Calculated properties

## dissociative electron attachment to gas-phase GeF yielding F⁻ and Ge
CCSD(T)//ωB97X-D3(BJ) results
remark: not checked against measurements; an atom's spin-orbit lowering may be too small
0 K thermochemical threshold energy: 1.89 eV

## the gas-phase ion-pair formation e⁻ + WOCl4(AsH3) → WOCl4⁻ + AsH3⁺ + e⁻
B2GP-PLYP-D3(BJ)//ωB97X-D3(BJ) results
remark: not checked against measurements
0 K thermochemical threshold energy: 6.66 eV

## B3 AlSb, N_Sb, neutral, defect concentration 1 × 10²⁰ cm⁻³
r2SCAN + T-matrix and Boltzmann transport results
remark: this method missed its lab check
phonon thermal conductivity degradation (T = 300 K): 60 %
Δ(1/κ) at 300 K: 24 m K/kW

## zinc-blende InP (F4̄3m), V_In-mediated Al_In diffusion, path: the lowest for long-range travel, charge -3
DFT (r2SCAN) results
remark: this method missed its lab check
minimum eigenvalue of ΔP_ij = P_ij(saddle) − ⟨P_ij(ground state)⟩, averaged over orientations, P being the elastic dipole tensor (positive for expansion): -5.0 eV
middle eigenvalue of ΔP = P_saddle − ⟨P_ground state⟩, with ⟨ ⟩ the average over orientations (positive for lattice expansion): -3.2 eV
maximum eigenvalue of the elastic dipole difference P_saddle − ⟨P_gs⟩, with ⟨ ⟩ the average over orientations (positive = expansive): 3.8 eV